DFT results

At the GGA-PBEsol level, NaLiCdSnTe4 (I-4) shows a θ$_D$ from elastic constants of 121.4 K.
At the GGA-PBEsol level, ZrGeO$_4$ (I4$_1$/amd) shows a θ$_D$ from elastic constants of 582.7 K.
At the GGA-PBEsol level, MgTaRu2 (P4/mmm) shows a θ$_D$ from elastic constants of 388.2 K.
At the PET-OMat-S (machine-learned potential) level, In2GaP2As (Cm) shows a θ$_D$ from elastic constants of 295.3 K.
According to GGA-PBEsol, LaAlSeS (Pm) has a θ$_D$ from elastic constants of 329.1 K.
At the GGA-PBEsol level, YAgSe$_2$ (P$\bar{3}$m1) shows a θ$_D$ from elastic constants of 219.4 K.
At the GGA-PBEsol level, HfPdIn2 (P4/mmm) shows a θ$_D$ from elastic constants of 257.6 K.
At the MACE-MPA-0 (machine-learned potential) level, Li4SO3H4 (Pm) shows a θ$_D$ from elastic constants of 543.5 K.
At the DFT-LDA level, CdZn$_3$STe$_3$ (R3m) shows a θ$_D$ from elastic constants of 228.8 K.
According to GGA-PBEsol, Cd$_4$Zn$_2$S$_3$Se$_3$ (P3m1) has a θ$_D$ from elastic constants of 220.3 K.
At the PBEsol+D3 level, I$_4$BrF$_3$ (Imm2) shows a θ$_D$ from elastic constants of 132.0 K.
At the GGA-PBEsol level, CoCuAl (I4mm) shows a θ$_D$ from elastic constants of 494.5 K.
According to HSE06 hybrid DFT, TiZn$_2$Al (P4/mmm) has a θ$_D$ from elastic constants of 492.0 K.
According to GGA-PBEsol, ScZn$_3$InO$_6$ (R3m) has a θ$_D$ from elastic constants of 426.5 K.
At the GFN1-xTB (tight binding) level, In$_3$GaAlP$_5$ (Cm) shows a θ$_D$ from elastic constants of 317.9 K.
According to MACE-MPA-0+D3(BJ) (machine-learned potential), CaPbCdO2I2 (Cm) has a θ$_D$ from elastic constants of 183.4 K.